r2SCAN+rVV10 predicts that rutile-phase TiO$_2$ doped substitutionally with 1 B in place of Ti and interstitially with 1 H per 8 formula units (lowest-energy configuration found, relaxed to zero stress, space group P1, parent rutile axes with a ≤ b) (remark: not checked against measurements; from finite fields, so perhaps 2-3% low) has a clamped-ion permittivity ε$_∞$,a of 5.53, an optical dielectric constant along the b axis of 5.46 and a cc component of the high-frequency dielectric tensor ε$_∞$ of 6.52.
HSE06 ΔSCF on r2SCAN geometries predicts that H in an interstitial position (H$_\text{i}$) in fluorite CaF$_2$ (charge +1, atom: Ca with 8 F at 2.21 to 2.54 Å and 1 H at 2.26 Å, 2.3 Å from the defect) (remark: such values missed their lab check, which had only other elements) has a Ca 2p core-level shift (CLS) referenced to the ideal bulk crystal of 0.70 eV.
transition-state theory on optB88-vdW//r2SCAN+rVV10 gives the reaction [C5HF6O2]* + MoCl5 → Cl* + [C5HF6O2]MoCl4 at a full inhibitor layer of hexafluoroacetylacetone (enol) (bound by Hhfac + NH2* → C5HO2F6* + NH3; 1.7 per nm²) on non-crystalline Si$_3$N$_4$ with 4.3 surface NH$_2$ and 4.3 surface NH per square nanometer (1.16 nm² surface unit cell, gas-phase pressure of 10 Pa) (remark: not checked against measurements; a higher saddle may lie on the way; its edge-sharing tetrahedra may be unusually reactive; one patch of a glass that a learned potential made; the slab has a lower form; with estimated vibrations) a log10 of the first-order rate constant for reaction of the adsorbed species, in s⁻¹, at 400 °C of -5.1.
r2SCAN+rVV10 predicts that an m-Hf$_{0.5}$Zr$_{0.5}$O$_2$ (001) slab in vacuum (P21/c, 4 cation layers) (alternating Hf/Zr atomic layers, clean surfaces) (remark: not checked against measurements) has an average metal–oxygen bond distance for O bonded to 2 cations on the side with the lower vacuum level of 2.03 Å, an average Bader charge Q$_B$ of oxygen with 2 neighbouring cations at the face where the vacuum level is lower of -1.27 e, an average metal–oxygen bond distance for O bonded to 3 cations on the side with the lower vacuum level of 2.06 Å, an average Bader charge Q$_B$ of oxygen with 3 neighbouring cations at the face where the vacuum level is lower of -1.29 e, an average metal–oxygen bond distance for O bonded to 4 cations on the side with the lower vacuum level of 2.25 Å and an average Bader charge Q$_B$ of oxygen with 4 neighbouring cations at the face where the vacuum level is lower of -1.36 e.